Computed values

r²SCAN run on HfAuB (Cmcm, orthorhombic) finished: average Bader charge of Hf = 1.74 e, average Bader charge of Au = -0.75 e, average Bader charge of B = -0.99 e